Q: What does rev-vdW-DF2 give for the reaction Rh(Me-amd)* → Rh(CH3NC(CH2)NCH3)* + H* on Si-terminated MnP-type RhSi(011) (axes b < a < c) (Me-amd: N,N'-dimethylacetamidinate)?
A: The C-H bond length in the transition state (breaking bond) is 1.80 angstrom, the absolute value of the transition-state imaginary frequency, frozen slab is 551 cm^-1, the net Bader charge of the adsorbate at the transition state is -1.57 e and the zero-point energy correction to the forward activation energy is -0.17 eV.

Q: What does r²SCAN give for Al on Ga's site next to interstitial H in wurtzite GaN in P63mc (charge -1) (remark: such values missed their lab check)?
A: The nitrogen 1s initial-state chemical shift in binding energy, referenced to the perfect lattice and averaged over the 2 atoms in the lower-valued of 2 distinct sets lying 1.9 Å from the centre of the defect is -0.97 eV, the N 1s BE shift vs. defect-free bulk in the initial-state approximation (single atom 1.9 Å from the defect centre, higher-valued of 2 environments at this distance) is -0.72 eV, the nitrogen 1s initial-state chemical shift in binding energy, referenced to the perfect lattice and averaged over the 2 atoms in the lower-valued of 2 distinct sets lying 2.9 Å from the centre of the defect is -0.55 eV, the N 1s BE shift vs. defect-free bulk in the initial-state approximation (single atom 2.9 Å from the defect centre, higher-valued of 2 environments at this distance) is -0.52 eV and the initial-state N 1s core-level binding energy shift relative to the pristine crystal for an atom 3.0 Å from the defect center is -0.74 eV.

Q: What does rev-vdW-DF2//r2SCAN+rVV10 give for the reaction Hacac → C5H7O2* + H* (by C-H scission, with the H going to the surface's N; Hacac = acetylacetone (enol)) on TiN(100) (clean surface) (1.16 nm² of surface per supercell) (remark: r2SCAN+rVV10 missed its lab check on barriers)?
A: The E_a from the adsorbed state is 1.31 eV and the apparent barrier (transition state vs. separated reactants) is -0.40 eV.

Q: What does RPBE//r2SCAN+rVV10 give for the reaction SiMe3(NMe2) → C5H14NSi* + H* (by C-H scission; SiMe3(NMe2) = (dimethylamino)trimethylsilane) on bare (111) face of platinum (1.07 nm² of surface per supercell) (remark: r2SCAN+rVV10 missed its lab check on barriers; its electronic state is in doubt)?
A: The E_a from the adsorbed state is 0.87 eV and the apparent barrier (transition state vs. separated reactants) is 1.43 eV.